crystal & system & functional & remark & result \\
\hline
the reaction H2* → 2 H* on Si-terminated TiSi(210) (axes b < c < a) & - & r2SCAN+rVV10//rev-vdW-DF2 & the same calculation in rev-vdW-DF2 missed its lab check & activation barrier from the adsorbed reactant 0.65 eV; energy of the transition state relative to the gas-phase reactant 0.23 eV \\
dissociation of adsorbed SiFI into adsorbed SiI and adsorbed F on the Ru/Si-terminated (110) surface of CsCl-type RuSi & - & rev-vdW-DF2 & this method missed its lab check & activation barrier from the adsorbed reactant 0.73 eV \\
reaction IrCp(CO)* → Ir(Cp)* + CO* on Ir(211) & - & rev-vdW-DF2 & this method missed its lab check & activation barrier from the adsorbed reactant 0.58 eV \\
the reaction RuCp2* → Ru(Cp)* + (Cp)* on Ru(0001) & - & rev-vdW-DF2 & this method missed its lab check; the saddle is mainly another motion than the bond's breaking & activation barrier from the adsorbed reactant 1.19 eV; energy of the transition state relative to the gas-phase reactant 0.05 eV \\
the reaction SiH3* → SiH2* + H* on Si-terminated IrSi(011) (axes b < a < c) & - & RPBE//rev-vdW-DF2 & the saddle is mainly another motion than the bond's breaking; further bonds break past the saddle & activation barrier from the adsorbed reactant 0.43 eV \\
elementary step SiH$_{2}$Cl$_{2}$* → SiHCl$_{2}$* + H* on CoSi(100) (Co/Si termination, Cl precoverage 8.5 nm⁻²) & in-plane cell area 1.17 nm² & optB88-vdW//rev-vdW-DF2 & the same calculation in rev-vdW-DF2 missed its lab check on clean surfaces' barriers; the surface itself rearranges; it may split as it lands; getting through the layer probably has a higher barrier; the top lies below the separated reactants or products & activation barrier from the adsorbed reactant 1.12 eV \\
dissociation of adsorbed CH$_{3}$NH into adsorbed CH$_{2}$NH and H on Mo(321) & - & r2SCAN+rVV10//rev-vdW-DF2 & the same calculation in rev-vdW-DF2 missed its lab check & activation barrier from the adsorbed reactant 0.48 eV \\
formation of Al(N(CH$_{3}$)$_{2}$)* and F* from Al(N(CH$_{3}$)$_{2}$)F* on the NiAl(110) surface terminated by aluminum and nickel & - & optB88-vdW//rev-vdW-DF2 & the same calculation in rev-vdW-DF2 missed its lab check; the top lies below the separated reactants or products & activation barrier from the adsorbed reactant 1.05 eV \\
the reaction CH2CHCHC* → CHCHCHC* + H* on N/Ti-terminated TiN(100) & - & r2SCAN+rVV10//rev-vdW-DF2 & the same calculation in rev-vdW-DF2 missed its lab check & activation barrier from the adsorbed reactant 1.28 eV \\
reaction Ta(N(CH3)2)3* → Ta(N(CH3)2)2* + N(CH3)2* on N-terminated ε-TaN(10-11) & - & RPBE//rev-vdW-DF2 & - & activation barrier from the adsorbed reactant 0.50 eV \\
SiCl$_{2}$F* → SiCl$_{2}$* + F* on the Si-terminated (10$\bar{1}$1) surface of hexagonal MoSi$_{2}$ & - & optB88-vdW//rev-vdW-DF2 & the same calculation in rev-vdW-DF2 missed its lab check & activation barrier from the adsorbed reactant 0.08 eV \\
CH$_{3}$OH* → CH$_{2}$OH* + H* on Rh(111) precovered with 3.0 CH$_{2}$CHCH$_{2}$/nm² & in-plane cell area 1.01 nm² & RPBE//rev-vdW-DF2 & the reactant is unbound in this method, so this means little & activation barrier from the adsorbed reactant 1.08 eV \\
the reaction NH2NH* → NH2* + NH* on W(110) & - & RPBE//rev-vdW-DF2 & - & activation barrier from the adsorbed reactant 0.38 eV \\
*AlCl₂F → *AlClF + *Cl on the Al/Co-terminated CoAl(110) facet & - & RPBE//rev-vdW-DF2 & - & activation barrier from the adsorbed reactant 0.11 eV; energy of the transition state relative to the gas-phase reactant -1.01 eV \\
decomposition of adsorbed CH$_{2}$CH to adsorbed CH$_{2}$ and adsorbed CH on the Co(0001) surface & - & RPBE//rev-vdW-DF2 & - & activation barrier from the adsorbed reactant 0.91 eV \\
SiBr$_{3}$Cl(ads) → SiBr$_{2}$Cl(ads) + Br(ads) on Si-terminated TaSi$_{2}$(10$\bar{1}$2) & - & optB88-vdW//rev-vdW-DF2 & the same calculation in rev-vdW-DF2 missed its lab check & activation barrier from the adsorbed reactant 0.38 eV; energy of the transition state relative to the gas-phase reactant -0.25 eV \\
the reaction CH3NCH2O* → CH3NCHO* + H* on Cu(111) & - & optB88-vdW//rev-vdW-DF2 & the same calculation in rev-vdW-DF2 missed its lab check & activation barrier from the adsorbed reactant 0.76 eV \\
CH$_{2}$CNCH$_{2}$* → CH$_{2}$NCCH* + H* on Ni/Si-terminated NiSi(111) & - & RPBE//rev-vdW-DF2 & the surface itself rearranges & activation barrier from the adsorbed reactant 1.05 eV \\
the reaction CCCC* → 2 C2* on Ni-terminated δ-Ni2Si(100) (axes b < a < c) & - & RPBE//rev-vdW-DF2 & - & activation barrier from the adsorbed reactant 1.41 eV \\
surface reaction SiH$_{2}$N(C(CH$_{3}$)(NCH$_{3}$))(CH$_{3}$)(ads) → SiHN(C(CH$_{3}$)(NCH$_{3}$))(CH$_{3}$)(ads) + H(ads) on NiSi$_{2}$(111) with Si termination & - & RPBE//rev-vdW-DF2 & - & activation barrier from the adsorbed reactant 0.55 eV \\
Ti(C$_{2}$H$_{4}$)Cl$_{3}$(ads) → TiCl$_{3}$(ads) + C$_{2}$H$_{4}$(ads) on γ-TiAl(110) with Al termination & - & rev-vdW-DF2 & this method missed its lab check & activation barrier from the adsorbed reactant 0.61 eV \\
the reaction Al(CH3CH(CH3)O)I2* → Al(CH3CH(CH3)O)I* + I* on Al-terminated Al3Ti(110) & - & rev-vdW-DF2 & this method missed its lab check; the top lies below the separated reactants or products & activation barrier from the adsorbed reactant 0.12 eV; energy of the transition state relative to the gas-phase reactant -2.81 eV \\
Cl loss from SiCl$_{2}$* to give SiCl* and Cl* on the Si-terminated (111) facet of CoSi$_{2}$ already carrying 16.1 Si adatoms per nm² & in-plane cell area 1.12 nm² & RPBE//rev-vdW-DF2 & - & activation barrier from the adsorbed reactant 0.60 eV; reverse activation barrier from the separately adsorbed products 0.89 eV; energy of the transition state relative to the gas-phase reactant -0.51 eV; energy of the transition state less that on the clean surface, both relative to the gas 0.32 eV \\
splitting of adsorbed CO into adsorbed carbon and adsorbed O on Si-terminated Mo$_{5}$Si$_{3}$(110) & - & r2SCAN+rVV10//rev-vdW-DF2 & the same calculation in rev-vdW-DF2 missed its lab check; the surface itself rearranges; a much lower path may exist & activation barrier from the adsorbed reactant 2.09 eV; energy of the transition state relative to the gas-phase reactant 0.37 eV \\